First-principles data

compound; space group; functional; static k value; measured
VPbF7; Pm; r2SCAN+U; 19.5; -
KSc(CO3)2; R-3; DFT-HSE06; 7.7; -
hieratite (potassium hexafluorosilicate); -; DFT-HSE06; 6.1; -
Ca4SbAsO; I4mm; r2SCAN+rVV10; 17.9; -
HfMnO3; R3c; PBEsol+U; 22.1; -
NiCsO2; C2/m; PBE+U; 7.8; -
B3 beryllium selenide; -; r2SCAN+rVV10; 7.4; -
beryllium carbonate (BeCO3); Ama2; DFT-HSE06; 4.0; BeCO3 (phase not stated): static permittivity 9.7 (291 K, at 0.2 MHz)
Te2SO7; Pmn21; r2SCAN+rVV10; 14.8; -
Si3H3OBr7·H2O; P1; r2SCAN+D4; 3.6; -
CoCsBr3; P63/mmc; PBEsol+U; 8.8; -
ScLu3O6; R-3; DFT-HSE06; 12.1; -
tungsten sulfoselenide (WSeS); R3m; r2SCAN+rVV10; 11.4; -
BeLu2SrO5; I4/mcm; DFT-r2SCAN; 17.7; -
Be2C; Fm-3m; r2SCAN+rVV10; 14.5; -
CoK2Te2; Ibam; PBEsol+U; 8.8; -
Zn4Te3S; P-43m; r2SCAN+rVV10; 10.2; -
beta-lutetium borate; -; r2SCAN+rVV10; 11.9; -
MnTiO3; R3c; PBE+U; 30.2; MnTiO3 (R-3): static permittivity 20.4 (ceramic, at microwave frequency)
Mo2AuS4Br; Pmm2; r2SCAN+rVV10; 9.3; -
zinc cyanamide (ZnCN2); I-4m2; r2SCAN+D4; 6.7; -
AlHTe; Pmn21; DFT-HSE06; 7.0; -
H2IBrO2; P1; r2SCAN+D4; 5.2; -
sodium cyanate (NaOCN); R3m; DFT-r2SCAN; 4.1; -